Calculated properties

formula & symmetry & system & functional & remark & result \\
\hline
gaseous disilazane & - & - & binary-encounter-Bethe (BEB) theory on G0W0 levels//ωB97X-D3(BJ) & not checked against measurements & position of the maximum in the electron ionisation cross-section 65 eV \\
reaction NiCp(NO)* → Ni(cyclo[CCHCHCHCH])(NO)* + H* on Ni-terminated δ-Ni2Si(100) (axes b < a < c) precovered with 7.6 H per nm² & - & 1.05 nm² cell & RPBE//rev-vdW-DF2 & the barrier may be too high, as the path starts above the reactants' lowest state; the layer rearranges into a higher form than its reference, and a lower one may exist & apparent activation energy relative to the gas-phase reactant 0.73 eV; transition-state energy relative to that on the clean surface, both referenced to the gas phase 0.85 eV \\
RuCp2 adsorbed on bare Cu(100) & - & coverage 0.99 per nm², intact & rev-vdW-DF2 & partly dissociated, with a bond stretched by over 18% & shortest interfacial Ru-Cu bond, adsorbate Ru to substrate Cu 2.58 Å \\
pristine (1̄11) facet of m-HfO₂ & - & one impact of a neutral 25 eV He atom, incident along the normal, on a line that passes 0.80 Å from O 1.2 Å below the top and 1.59 Å from Hf 1.2 Å below the top, slab at 0 K, depths below the host's highest atom, negative above it & r2SCAN molecular dynamics & one trajectory, not a mean & distance from the projectile to the nearest atom at 319.2 fs 1.82 Å \\
tetragonal (P42/nmc) ZrO2 with La on 12.5% of the cation sites and Mo on 6.25% of the cation sites & - & stress-free, one quasi-random Zr26La4Mo2O64 cell & GGA-PBEsol & the same calculation in r2SCAN+rVV10 missed its lab check; the tetragonal cell is distorted, and is tetragonal only on average & energy difference from the polar Pca2_1 phase, E − E(Pca2_1) -34.4 meV per formula unit \\
beta-Ga2O3 & C2/m & vacancy of Ga next to interstitial H, on the Ga site with 4 O neighbours at a mean 1.84 Å, net spin 2 μB at charge 0 and 1 μB at charge -1, in a metastable form at charge 0 & r2SCAN meta-GGA & one charge is never the lowest (negative U); the spin is unsure; the host also self-traps holes; such energies were too low in their lab check & optical ionization energy (vertical) for hole detrapping from charge 0 1.40 eV \\
α-cristobalite SiO2(101) with 4.9 single silanols per nm² & - & band of the bend of OH bonded to Si (the lower in wavenumber of 2 such; one mode per cell) at the reacting site before the step O-Ru(C5H5)* + H2O + H2O → O-Ru(OH)* + CpH + H2O (earlier: RuCp2 binds at O-H and loses Cp as CpH), 1.6 nm² cell & GGA-PBEsol & not checked against measurements & infrared intensity per cell for polarization perpendicular to the surface 8.8 km/mol \\
amorphous InGaZnO4 with 6.9 OH per nm² & - & band of the O-H stretch of hydrogen-bonded OH bonded to Ga and In (the higher in wavenumber of 2 such; one mode per cell) at the reacting site after the step O-H* + MoO2Cl2 → O-MoO2Cl* + HCl, 1.2 nm² cell & r2SCAN+rVV10 & such values missed their lab check in r2SCAN+rVV10; one small patch, and a learned potential made the glass; the product may have lower forms; rough for a hydrogen-bonded group & anharmonic frequency (Morse estimate) 3159 cm^-1 \\
monoclinic ZrO₂ & P2₁/c & Ca at the Zr position neighboring H in an interstitial position (Ca_Zr–Hᵢ), charge -1, atom: Ca with 1 H at 2.19 Å and 7 O at 2.25 to 2.38 Å, part of the defect & r2SCAN ΔSCF & such values missed their lab check, which had only other elements & ΔEB(Ca 2p) relative to Ca_Zr (q = -2) 0.34 eV; initial-state term of ΔEB(Ca 2p) (reference: Ca on the Zr site, defect charge -2) 0.36 eV; final-state relaxation contribution to the Ca 2p BE shift (reference: Ca on the Zr sublattice at charge -2) -0.02 eV \\
silicon (100)-(2×1) surface with one OH group and one hydrogen atom per dimer and the groups lined up on one side of the row & - & band of the antisymmetric Mo-O stretch of O bonded to Mo (one mode per cell) at the reacting site before the step O-H* + O-MoO2Cl* → (O)2MoO2* + HCl (earlier: MoO2Cl2 binds at O-H and loses Cl as HCl), 1.2 nm² cell & r2SCAN+rVV10 & - & mean bond length ⟨r⟩ of the stretching bonds 1.699 Å; Cartesian interatomic force constant along the bond 46.4 eV/Å² \\
adsorbate-free HfN(100) & - & removal of one surface atom as Hf(g), 0.81 nm² cell & rev-vdW-DF2//r2SCAN+rVV10 & not checked against measurements; an upper bound & minimum removal energy over the sites sampled, any ligands coming from the surface 8.72 eV \\
aqueous Si-O scission with OH⁻ as the etching species (Si(OH)F₂-OSiH₃ cluster for SiO₂) & - & no further explicit waters, etchant at 1 mol/L, associative path & r2SCAN-D4/SMD//B3LYP-D4 & this method missed its lab check; with so few waters the separated reactants lie too high, so the etchant seems too reactive & reactant-complex free energy at 25 °C, referenced to the free reactants -90.7 kJ mol⁻¹; Gibbs free energy of the first transition state (Si-O bond formation and H transfer) relative to the separated reactants at 25 °C -20.8 kJ mol⁻¹; ΔGIM relative to the sum of the isolated reactants (adduct intermediate, T = 25 °C) -115.9 kJ mol⁻¹; ΔG‡(TS2) with respect to the separated reactants for Si–O bond scission at 25 °C -52.7 kJ mol⁻¹; ΔG of the product complex vs. separated reactants (25 °C) -83.5 kJ mol⁻¹ \\
amorphous In-Ga-Zn oxide (In:Ga:Zn = 4:1:1) & - & O atom (bonded to 2 In, 1 Ga and 1 Zn at 1.96 to 2.21 Å), defect-free, quenched sample 6 & HSE06 on r2SCAN geometries & such values missed their lab check; a learned potential made the glass & ¹⁷O QCC (C_Q) -1.13 MHz \\
wz-BeO with a cation-site Zn concentration of 50% & - & stress-free, one quasi-random Be24Zn24O48 cell, uniform polarization reversal through the layered hexagonal structure & GGA-PBEsol & - & ½ΔP on switching, c-axis component 101.0 μC/cm² \\
aqueous Ge-Si scission with NH₂O⁻ as the etching species (GeH(SiH₃)₂-SiH₃ cluster for SiGe) & - & 3 further explicit waters, etchant at 1 mol/L, direct path with no adduct & PBE0-D3(BJ)/SMD//B3LYP-D4 & this method missed its lab check & reactant-complex free energy at 25 °C, referenced to the free reactants 32.7 kJ mol⁻¹; Gibbs free energy change from the separated reactants to the bond-cleaved intermediate bearing a new group on the central atom at 25 °C 124.2 kJ mol⁻¹; relative Gibbs energy of TS2 (Ge-O formation and H transfer, 25 °C, separated reactants = 0) 142.2 kJ mol⁻¹; ΔG of the product complex vs. separated reactants (25 °C) 59.3 kJ mol⁻¹ \\
Eu-substituted m-phase ZrO₂ (P21/c) with a Eu cation fraction of 12.5% and a compensating O-vacancy fraction of 3.12% & - & stress-free, one quasi-random Zr28Eu4O62 cell & GGA-PBEsol & not checked against measurements & shortest cell edge in the pseudocubic setting 5.183 Å; intermediate pseudocubic lattice parameter 5.238 Å; largest pseudocubic lattice parameter 5.332 Å \\
gaseous c-C5F10 & - & name: decafluorocyclopentane & binary-encounter-Bethe (BEB) theory on G0W0 levels//ωB97X-D3(BJ) & this method missed its lab check & maximum total electron-impact ionization cross section 18.3 Å² \\
the second transition state in the aqueous cleavage of the Si-O bond of SiF3-OSiH3 (a cluster model of SiO2) by OH⁻ & - & 4 further explicit waters, etchant at 1 mol/L, associative path; at this point: Si-O forms & B3LYP-D4/C-PCM & - & length of the Si–O bond to the leaving group 1.679 Å; imaginary frequency (absolute value) 46 cm^-1; silicon–oxygen separation along the forming bond 2.505 Å; angle of the bond being formed to the leaving-group bond 176 deg \\
O vacancy in the interfacial region of orthorhombic Hf₀.₅Zr₀.₅O₂(100) on amorphous Al₂O₃ & - & 3.3 Å into the orthorhombic Hf0.5Zr0.5O2 from interface 1, at a site bonded to 1 Hf + 2 Zr, Fermi level at the VBM of orthorhombic Hf0.5Zr0.5O2, against O2 molecules & HSE06 hybrid DFT & one site in one model; not checked against measurements & formation energy for a defect charge of +2 -1.75 eV; formation energy for a defect charge of +1 2.08 eV; formation energy for a defect charge of 0 6.36 eV; formation energy for a defect charge of -1 11.58 eV; formation energy for a defect charge of -2 16.72 eV \\
gas-phase protolysis Ti(N(CH3)2)2Cl2 + HI → Ti(N(CH3)2)2ClI + HCl & - & - & ωB97X-D3(BJ) & - & length of the reacting Ti–Cl bond in the first reactant 2.23 Å; Mayer bond order (MBO) of the reactive Ti–Cl bond in the first reactant 1.03; Hirshfeld atomic charge on titanium in reactant 1 0.45 e; H–I bond length (reacting bond, second reactant) 1.61 Å; Mayer's bond order for the reacting hydrogen-iodine bond in the second-listed reactant 0.99 \\
Ga-Zn-O in the amorphous phase (Ga:Zn at. ratio 5:1) & - & O atom (neighbours Ga at 1.90 Å (which has 4 O), Ga at 1.90 Å (5 O), Ga at 2.12 Å (5 O), Zn at 2.14 Å (4 O); 3.09 Å from the defect) at an O vacancy (charge +2; the missing O was bonded to 3 Ga and 1 Zn; nearest metals Ga at 2.1 Å, Ga at 2.3 Å, Ga at 2.8 Å, Zn at 2.9 Å and Ga at 3.1 Å), 1 eV broadening, energy scale calibrated to ZnO's measured peak & r2SCAN with half a core hole & such values missed their lab check; a learned potential made the glass; includes a lasting rearrangement of the glass & rising-edge energy at 0.25 Mb in the O K-edge absorption spectrum 532.97 eV; normalized first moment of the O K-edge XAS spectrum over 528–548 eV 539.14 eV; energy position of peak 1 of 2 in the O K-edge X-ray absorption near-edge structure 534.5 eV; energy of the 2nd of 2 peaks in the O K-edge XANES 537.7 eV \\
reaction Mo(N(CH3)2)4(g) + 4 NH3(g) → Mo(s) + 8 HCN(g) + 14 H2(g) & - & - & rev-vdW-DF2 & this method missed its lab check, putting depositions too far uphill & reaction energy from total electronic energies 16.48 eV; reaction free energy at 200 °C with each gas at 1 bar 2.25 eV; reaction free energy at 300 °C with each gas at 1 bar -0.02 eV; reaction free energy at 400 °C with each gas at 1 bar -2.33 eV \\
the aqueous cleavage of the Si-C bond of Si(OH)F2-CH3 (a cluster model of a low-k organosilicate) by two HF & - & 3 further explicit waters, etchant at 1 mol/L, its parts already together, associative path & r2SCAN-D4/SMD//B3LYP-D4 & this method missed its lab check; a structure keeps a stray imaginary mode & Gibbs energy of the first transition state relative to the separated reactants (2 Si-F bonds form and 3 H transfers, 25 °C) 126.0 kJ/mol \\
SiMe3(NMe2) adsorbed on fluorinated bixbyite Y2O3(111), with 9.3 F per nm² & - & coverage 0.52 per nm², intact & ωB97M-V//r2SCAN+rVV10 & not checked against measurements; one of several forms of this termination & adsorbate binding energy Eb (more negative = stronger binding) -1.03 eV \\
adsorbate-free Al (111) facet & - & Ti atom (bonded to 4 N, and to 2 Al of the surface) of intact adsorbed Ti(NMe2)4, coverage 0.91 per nm² & r2SCAN on r2SCAN+rVV10 geometries & partly dissociated, with a bond stretched by over 18% & Q_Bader of Ti (ground state) 1.84 e; net Bader charge of the core-ionized titanium atom, core-hole charge included 1.43 e; core-hole-induced increase in the adsorbate's Bader electron count (overestimates CT) 1.17 \\
N dangling bond + H, backed by two Si, near the interface of Si₃N₄ on polar GaN faces & - & 2.7 Å into the amorphous Si3N4 from interface 1, the Ga face, (0001), of GaN against Si3N4 & r2SCAN meta-GGA & one site in one model; a lower structure may be missing; not checked against measurements & binding energy relative to an isolated H atom with the Fermi level at midgap of GaN (positive = bound) 4.27 eV; energy released on binding a free H atom with the Fermi level at the bottom of the GaN conduction band 3.09 eV \\
uncoated AlN(101̄0) substrate & - & ordered monolayer of the amine C10H6F17N (R-NH2 → RNH2*, R = 1H,1H,2H,2H-perfluorodecyl) & rev-vdW-DF2 & this kind of calculation missed its lab check; at one density or more, protons moved, so the layer isn't quite the equation's product & grafting density giving the lowest per-molecule energy (of 2.16, 2.59 and 3.24) 2.16 molecules/nm² \\
Si-doped InAlP₂ (P-4m2, 3.12% of Al sites substituted, 3.4×10²⁰ cm⁻³) & - & ordered alloy, periodic array of neutral dopants, at the undoped r2SCAN lattice, no spin-orbit coupling & r2SCAN meta-GGA & not checked against measurements & penetration of the Fermi level into the rigid conduction band of the undoped host filled with as many electrons 0.182 eV; rigid-band DOS at EF of the host at the same n-type carrier concentration 3.5e+21 per eV per cm³ \\
perovskite-phase CaTiO₃ with 2 sodium substituted for calcium and 1 oxygen vacancy for every 8 formula units & - & lowest arrangement found, stress-free, space group P1, pseudocubic axes a ≤ b ≤ c & r2SCAN+rVV10 & this method missed its lab check; the perovskite cell's tilts and polarity may come from its cation order; the cell is polar, so this may be a frozen ferroelectric's response; its force constants are noisier than usual & soft-mode frequency ωs in the a direction 91 cm^-1; soft-mode frequency (E ∥ b) 232 cm^-1; soft-mode wavenumber along c 58 cm^-1; soft-mode share of the a-axis lattice permittivity 0.15; relative weight of the soft mode in the phonon part of the permittivity (E ∥ b) 0.16; relative weight of the soft mode in the phonon part of the permittivity (E ∥ c) 0.22 \\
Ge & - & substitutional P dopant neighboring O in an interstitial position (P_Ge–Oᵢ), at the measured lattice, charge +1, Cs symmetry, atom: the defect's P, with 1 O and 3 Ge as neighbours & r2SCAN meta-GGA & - & largest eigenvalue of the on-site force-constant matrix (all other atoms held fixed) 36.8 eV/Å²; self-force constant along the middle principal axis with the rest of the lattice frozen 13.9 eV/Å²; minimum principal value of the onsite force-constant tensor Φii (all other atoms clamped) 13.2 eV/Å² \\
a shorted capacitor of polar (Pca21) Hf0.5Zr0.5O2 (001) between Ti-ended TiN(111) electrodes & - & 8 cation planes thick, ordered alloy, rock-salt TiN strained to fit the film, abrupt single-domain model, polarization counted from cubic fluorite, with 1/2 O removed and 1/2 N added for each outermost cation at its top interface & RPBE on r2SCAN+rVV10 geometries & not checked against measurements & ΦBn(P↑) − ΦBn(P↓), averaged over both interfaces 0.00 eV; energy difference between polarization states (up minus down) -0.09 J/m² \\
fluorinated wurtzite-phase ZnO(101̄0) carrying 11.9 F/nm² & - & Ga atom (in C2H6Ga; bonded to 2 C, and to F and O of the surface) of reacted GaMe3 (split into C2H6Ga (on F and O) and CH3 (on Zn)), coverage 0.75 per nm² & HSE06 ΔSCF on r2SCAN+rVV10 geometries & its lab check passed, but had no case like this; the surface is metastable, as it has a lower form; its calibration, in a metal, may not carry over; other products may be lower & Ga 2p3/2 core-level binding energy (CLBE, from the surface's pre-adsorption vacuum level, aligned to one measured peak) 1123.69 eV \\